r²SCAN run on vanadium mononitride [#187], solute La atoms, rich limits set by the pure elements or spontaneous vacancies, ignoring other compounds (remark: this method missed its lab check; this route is in doubt) finished: equilibrium activation energy of diffusion by V vacancies, from its most stable site (V-rich) = 5.72 eV, equilibrium activation energy of diffusion by V vacancies, from its most stable site (N-rich) = 3.01 eV
r²SCAN+rVV10 run on Cs adatom on free-standing single-layer 1H-MoS2 with a 21.8° tilt boundary of 5- and 7-fold rings containing S-S bonds, at the transition state for passing through (remark: the spin state depends on the k-mesh) finished: Hirshfeld moment of Cs = 0.04 μB, net spin moment = 3 μB
r²SCAN+rVV10//rev-vdW-DF2 run on TiI4 adsorbed on Al-terminated γ-TiAl(110) precovered with 17.5 Al per nm², 1.37 nm² cell (remark: the same calculation in rev-vdW-DF2 missed its lab check on clean surfaces; the energy of spin polarization is rev-vdW-DF2's; an adsorbed state may be short-lived; it may split as it lands; the slab's lower magnetic state isn't used; it binds differently on the clean surface) finished: change in adsorption energy from the clean surface (positive if weaker) = -1.32 eV
HSE06 on r²SCAN geometries run on a-GaZnO (Ga:Zn = 5:1), O atom (bonded to 2 Ga and 1 Zn; 3.19 Å from the defect) at an O vacancy with one H 2.9 Å away (charge -1; as H on metal; the missing O was bonded to 3 Ga; the metals nearest to the vacant site are Ga at 1.5 Å, Ga at 1.6 Å, Ga at 2.1 Å, Ga at 3.1 Å and Ga at 3.5 Å) (remark: such values missed their lab check; a learned potential made the glass; metals trap two of the electrons) finished: quadrupole coupling C_Q of ¹⁷O = 4.85 MHz
LAK on r²SCAN geometries run on amorphous phase of In-Ga-Zn-O with 1:4:1 cation stoichiometry, O atom (bonded to 2 In and 2 Ga; 3.39 Å from the defect) at an O vacancy (charge 0; the missing O was bonded to 3 In and 1 Ga; nearest metals Ga at 1.6 Å, In at 1.8 Å, In at 2.6 Å, In at 2.7 Å and Ga at 3.2 Å) (remark: such values missed their lab check; a learned potential made the glass) finished: quadrupole coupling C_Q of ¹⁷O = -2.27 MHz
PBEsol on HSE06 geometries run on β-silicon nitride, Rh in an interstitial position, charge -2, spin 1/2, about C3h symmetry, nucleus: N with 3 Si at 1.73 to 1.74 Å, 5.43 Å from the atom with the most spin, mean of 6 alike (remark: this charge is never the stable one) finished: isotropic ¹⁴N hyperfine coupling a = 2.31 MHz, axial ¹⁴N hyperfine coupling b (A∥ = a + 2b) = 0.08 MHz, quadrupole coupling eQVzz/h of ¹⁴N = -2.28 MHz, net spin on the atom (in its Voronoi cell) = 0.003 electrons
HISS run on w-aluminum nitride, Sb on the N site, net spin 0 μB at charge 0 and 1 μB at charge -1 finished: mass-weighted displacement ΔQ between the charge states (0/-1) = 2.30 amu^½ Å, largest displacement of an atom between the charge states (0/-1) = 0.19 Å
transition-state theory on HSE06-D3(BJ)//r²SCAN+rVV10 run on dried amorphous SiO2, with strained, exposed Si and 1.4 free OH per nm², reaction O-H* + WF6 → O-WF5* + HF (first ligand exchange), 1.45 nm² cell (remark: r2SCAN+rVV10 missed its lab check on barriers; may bind too strongly, as part of the slab is held; one patch of a glass that a learned potential made) finished: log10 of the rate constant of crossing the barrier in s⁻¹ (from the adsorbed state, 100 °C) = 0.6, log10 of the rate constant of crossing the barrier in s⁻¹ (from the adsorbed state, 200 °C) = 2.9, log10 of the rate constant of crossing the barrier in s⁻¹ (from the adsorbed state, 300 °C) = 4.4, log10 of the rate constant of crossing the barrier in s⁻¹ (from the adsorbed state, 400 °C) = 5.5
a mean-field microkinetic model on optB88-vdW//rev-vdW-DF2 (worse than guessing on published processes) run on thermal Mo ALD recipe on Mo(110) with MoOCl4 dosed first and AlH3(N(CH3)3) second, doses: 10 Pa for 2 s then 100 Pa for 10 s, with 5 s purges (remark: this model missed its lab check; saturation is unsure, as dense layers rebuild the surface; no growth of Mo, with solid Al2O3 favoured; that may be false, as this functional puts deposition too far uphill; the co-reactant alone keeps depositing its own metal; not yet steady; a gap in growth may be false, as a full layer can jam in the model) finished: net Mo growth per cycle (200 °C) = 0.00 atoms/nm²
HSE06 run on m-zirconium dioxide, Cl–Ga complex (Cl(O)–Ga(Zr)), charge +1, spin 1/2, on the O site with 3 Zr at a mean 2.09 Å, about C1 symmetry, nucleus: O with 1 Ga at 2.07 Å and 3 Zr at 2.26 to 2.30 Å, 2.63 Å from the atom with the most spin (remark: this charge is never the stable one) finished: principal ¹⁷O hyperfine value (smallest in size) = 2.07 MHz, principal ¹⁷O hyperfine value (middle in size) = 2.23 MHz, principal ¹⁷O hyperfine value (largest in size) = -9.00 MHz, core-polarization part of the isotropic ¹⁷O hyperfine coupling = 2.93 MHz
HSE06-D3(BJ) on r²SCAN+rVV10 geometries run on bilayer of GaSe-type Ga2SeTe (Te-Ga-Ga-Se from the bottom) on GaSe-type Ga2SeTe (Se-Ga-Ga-Te from the bottom) midway between AbbA BaaB and AbbA CbbC stacking, sites lettered from the bottom, anions in capitals (remark: not checked against measurements; sensitive to the layer spacing, which this method didn't relax) finished: energy relative to AbbA BaaB stacking = 32.05 meV per unit cell
transition-state theory with Eckart tunneling on r²SCAN-D4//ωB97X-D3(BJ) run on gas-phase abstraction Cu(P(CH3)3)(acac) + O → Cu(CH3C(O)CHC(CH2)O)(P(CH3)3) + OH, acac: acetylacetonate (remark: not checked against measurements; overstated, as the saddle lies below the reactants; the pair may be trapped as a complex) finished: log10 of the rate constant in cm³ molecule⁻¹ s⁻¹ (100 °C, high-pressure limit) = -9.2, log10 of the rate constant in cm³ molecule⁻¹ s⁻¹ (200 °C, high-pressure limit) = -9.2, log10 of the rate constant in cm³ molecule⁻¹ s⁻¹ (300 °C, high-pressure limit) = -9.2, log10 of the rate constant in cm³ molecule⁻¹ s⁻¹ (400 °C, high-pressure limit) = -9.1
DD-PBE0 + transition-state theory with r²SCAN prefactors run on interstitial hydrogen in amorphous indium hafnium zinc oxide (In:Hf:Zn = 3:1:2), 145-atom sample no. 3 (remark: a learned potential made the glass; the activation energy is too high, to judge by measurements on In-Ga-Zn oxides) finished: activation energy of the defect's diffusivity (charge +1, 100 to 400 °C) = 1.25 eV, log10 of the diffusivity's Arrhenius prefactor in cm²/s (charge +1, 100 to 400 °C) = -1.7
r²SCAN run on a-InZnO (In:Zn = 5:1), In atom (bonded to 6 O; 2.65 Å from the defect) at interstitial H (charge -1; as a hydroxyl; nearest metals In at 2.6 Å, In at 3.0 Å, In at 3.0 Å, In at 3.3 Å and In at 3.3 Å) (remark: such values missed their lab check, which had only other elements; a learned potential made the glass; the structure isn't a minimum in HSE06; it may ionize in a larger cell; metals trap two of the electrons, and in HSE06 such forms are almost never as stable as charge +1; includes a lasting rearrangement of the glass) finished: quadrupole coupling C_Q of ¹¹⁵In = 83 MHz, field-gradient asymmetry η = 0.52
DD-PBE0 on HSE06 geometries run on m-hafnia, Sc–H complex (Sc(Hf)–H(i)), charge -1, spin 1/2, about C1 symmetry, nucleus: Hf with 7 O at 2.09 to 2.24 Å and 1 H at 2.35 Å, with the most spin (remark: hardly checked against measurements for such a metal; this charge is never the stable one; the orbital term is left out, and may be large; the isotropic part lacks core polarization) finished: isotropic ¹⁷⁷Hf hyperfine coupling a = -20.8 MHz, axial ¹⁷⁷Hf hyperfine coupling b (A∥ = a + 2b) = 5.64 MHz
ωB97M-V/SMD//B3LYP-D4 run on intermediate in the aqueous oxidation of the Si-C bond of Si(OH)2F-CH3 (a cluster model of a low-k organosilicate) by peracetic acid, 3 further explicit waters, etchant at 1 mol/L, multistep oxidation; at this point: adduct finished: Si-C Wiberg bond order (bond to the leaving group) = 0.77, intrinsic atomic orbital charge on the central Si = 1.83 e, intrinsic atomic orbital charge on the leaving C = -0.93 e